{"formula": "ZrSi4GeN8", "sg": "I-4", "xc": "GGA-PBEsol", "remark": "doubtful", "hole effective mass (harmonic mean over directions) [m0]": 2.196}
{"formula": "hexagonal-diamond Ge", "sg": "P63/mmc", "case": "(0001) surface, 16.7 Å film, hydrogen-capped", "xc": "rSCAN", "ionization energy [eV]": 4.4}
{"formula": "PbSiC2", "sg": "P3m1", "case": "neutral lead vacancy (site 2 of 3), relative to the pure elements, supercell of 36 atoms", "xc": "GGA-PBEsol", "E_f [eV]": 3.9}
{"formula": "KBa2Nb3O9", "sg": "P-3m1", "case": "W substituting for Nb (site 2 of 2), 11.1% W", "xc": "GGA-PBE", "electronic density of states near the Fermi level (within about 0.4 eV) [states/eV per atom]": 0.213}
{"formula": "wurtzite HgTe(10-10) surface", "case": "thickness t = 16.0 Å", "xc": "r2SCAN+D4", "ionization energy [eV]": 5.0, "observed": "HgTe (F-43m): ionisation energy = 5.5 eV (photoelectric threshold)"}
{"formula": "ordered Ta0.5Nb0.5STe", "sg": "P-6m2", "case": "neutral niobium vacancy, 24 atoms per supercell", "xc": "LDA", "remark": "doubtful", "electronic density of states near the Fermi level (within about 0.4 eV) [states/eV per atom]": 0.600}
{"formula": "CsCl-type LiAg(110) surface", "case": "thickness t = 6.7 Å", "xc": "r²SCAN", "remark": "doubtful", "electronic density of states near the Fermi level (within about 0.2 eV) [states/eV per atom]": 0.283}
{"formula": "ScSb3Se2Te4", "sg": "Cm", "case": "neutral tellurium-on-antimony antisite (site 2 of 3), 30 atoms per supercell", "xc": "LDA", "remark": "doubtful", "net spin magnetic moment per cell [Bohr magnetons]": 0.000, "highest spin magnetic moment among all atomic sites [Bohr magnetons]": 0.000}